Simulation summary

Formula, Symmetry, System, Functional, Density of states within about 0.2 eV of the Fermi level [states/eV per atom]
SrMg2PtIn, I4mm, "(100) surface, 6.6 Å film", LDA, 0.567